DFT results

1T'-MoTe<sub>2</sub>(001) on top of Hf<sub>5</sub>Ge<sub>3</sub>(10-11) / r2SCAN+rVV10 / work of separation: 1.65 J/m² / shortest distance across: 2.83 Å / contact potential: 1.13 eV
Ag(001) in contact with TaN-terminated TaN(0001) (ε-TaN structure) / r2SCAN+rVV10 / work of separation: 1.57 J/m² / work of adhesion (at most twice the metal's surface energy): 1.57 J/m² / contact angle: 78 degrees / spacing: 2.34 Å